At the TASK level, Si on Hf's site near the interface of monoclinic HfO2(001) on amorphous SiO2 (0.4 Å into the monoclinic HfO2 from interface 2, at a site bonded to 7 O) (remark: one site in one model; a metastable level in HSE06; includes a wider rearrangement of the stack; the same calculation in HSE06 missed its lab check) shows a thermodynamic transition level ε(+1/0) referenced to the valence band maximum of monoclinic HfO₂ of 0.16 eV and a thermodynamic transition level ε(0/-1) referenced to the valence band maximum of monoclinic HfO₂ of 5.44 eV.